Simulation summary

At the r2SCAN ΔSCF on r2SCAN+rVV10 geometries level, a surface Zr atom (bonded to 6 O, and to O of the adsorbate; 1.6 Å below the adsorbate-free surface's top heavy atom) beside intact adsorbed Mo(CO)6 on monoclinic ZrO2(-111) hydroxylated to 4.5 bridged OH groups/nm² (θ = 0.75 nm⁻²) (remark: its lab check passed, but had no case like this; its calibration, in a metal, may not carry over; less sure for a transition metal in a compound) shows a core-level Zr 3d5/2 binding energy (from the vacuum level of the adsorbate-free surface, calibrated to one measured line) of 185.90 eV.
According to r2SCAN ΔSCF on r2SCAN+rVV10 geometries, a Zr atom (in C6H18N3Zr; bonded to 3 N, and to 3 O of the surface) of the adsorbed product of the step O-H* + Zr(NMe2)4 → O-Zr(NMe2)3* + HNMe2 on hydroxylated α-Al2O3(0001) (15.3 bridging OH/nm²) (θ = 0.73 nm⁻²) (remark: its lab check passed, but had no case like this; its calibration, in a metal, may not carry over; the product may have lower forms; less sure for a transition metal in a compound) has a core-level Zr 3d5/2 binding energy (from the vacuum level of the adsorbate-free surface, calibrated to one measured line) of 184.56 eV.
At the HSE06 ΔSCF on r2SCAN+rVV10 geometries level, a Zr atom (bonded to 4 Cl, and to F of the surface) of intact adsorbed ZrCl4 on α-cristobalite SiO2(101) with 4.9 F per nm² (coverage 0.61 per nm²) (remark: its lab check passed, but had no case like this; its calibration, in a metal, may not carry over; less sure for a transition metal in a compound) shows a core-level Zr 3d5/2 binding energy (from the vacuum level of the adsorbate-free surface, calibrated to one measured line) of 188.77 eV.
According to PBEsol ΔSCF on r2SCAN+rVV10 geometries, a Zr atom (bonded to 4 N, and to O of the surface) of intact adsorbed Zr(NMe2)4 on OH-terminated amorphous InGaZnO4 (6.9 OH nm⁻²) (θ = 0.86 nm⁻²) (remark: its lab check passed, but had no case like this; one small patch, and a learned potential made the glass; the surface is metastable, as it has a lower form; its calibration, in a metal, may not carry over; at best metastable, as a reacted form is lower; less sure for a transition metal in a compound) has a core-level Zr 3d5/2 binding energy (from the vacuum level of the adsorbate-free surface, calibrated to one measured line) of 185.08 eV.